Formula; Space group; Case; Method; Remark; Calculated band gap Eg [eV]
CdZn2O3; P3m1; -; DFT (LDA); -; 0.00
In4PdPt3; Im-3m; uniaxial [110] strain of -0.75%; DFT-HSE06; -; 0.00
ordered Zn0.25Hg0.75P2; C2/m; +1.5% isotropic strain within the (100) plane; DFT (LDA); -; 0.00
Pb3SSeSnTe2; Pmm2; Pmm2-ordered, unlike-pair fraction 46%; r2SCAN50; doubtful: the cell's symmetry or starting geometry may have kept it from a lower structure; 2.19